1. CuAu-ordered InGaSb₂, neutral fluorine interstitial (Fᵢ), 32-atom simulation cell: GGA-PBE calculated energy of the lowest unoccupied state relative to the highest occupied state 0.000 eV
2. Sn₂S₃Se (No. 156), substitutional fluorine impurity at the sulfur site (F_S) (site 6 of 6), on 1 of 18 sublattice sites: PBE+D3(BJ) cell parameter a 3.712 Å, c-axis lattice parameter 23.32 Å, ⟨d⟩ from the doped site to its 3 NNs 2.417 Å, ΔV/V (per-atom volumes) -0.572 %
3. In₃GaSe₂S₂ (No. 156), substitutional tellurium impurity at the selenium site (Te_Se) (site 1 of 2), on 1 of 8 sublattice sites: HSE06@PBE calculated width of the largest electronic gap close to E_F 1.026 eV, calculated energy of the lowest unoccupied state relative to the highest occupied state 1.026 eV
4. HgCd₂S₂Se (No. 156), (112̄0) surface, film thickness 6.4 Å: GGA-PBE valence band maximum below the vacuum level 5.7 eV